{"formula": "amorphous SiO2 with 4.1 OH per nm²", "case": "(2,4-dimethylpentadienyl)(ethylcyclopentadienyl)ruthenium adsorbed on a full inhibitor layer of bis(dimethylamino)dimethylsilane (bound by SiMe2(NMe2)2 + H* → SiC4H12N* + C2H7N; 2.1 per nm²), 1.45 nm² cell, gas at 10 Pa", "xc": "transition-state theory on HSE06-D3(BJ)//r²SCAN+rVV10", "remark": "not checked against measurements; one patch of a glass that a learned potential made; the slab has a lower form; with estimated vibrations", "log10 of the equilibrium fractional coverage by the intact molecule, ignoring reactions (250 °C)": -7.5}
{"formula": "amorphous Si3N4 with surface densities of 4.3 NH2 and 4.3 NH per nm²", "case": "MoO2Cl2 adsorbed on a full inhibitor layer of pivalic acid (bound by tBuCOOH + NH2* → C5H9O2* + NH3; 3.4 per nm²), less one molecule per cell,, 1.16 nm² cell, gas at 10 Pa", "xc": "transition-state theory on optB88-vdW//r²SCAN+rVV10", "remark": "not checked against measurements; one patch of a glass that a learned potential made; the slab has a lower form; with estimated vibrations", "log10 of the equilibrium fractional coverage by the intact molecule, ignoring reactions (400 °C)": -6.6}
{"formula": "bare Ru(0001)", "case": "bis(ethylcyclopentadienyl)ruthenium adsorbed on a full inhibitor layer of CF3COOH (bound by CF3COOH → C2O2F3* + ½ H2; 6.3 per nm²), less one molecule per cell,, 1.57 nm² cell, gas at 10 Pa", "xc": "transition-state theory on rev-vdW-DF2//r²SCAN+rVV10", "remark": "not checked against measurements; the inhibitors move aside, over an unknown barrier; with estimated vibrations", "log10 of the equilibrium fractional coverage by the intact molecule, ignoring reactions (250 °C)": -7.1}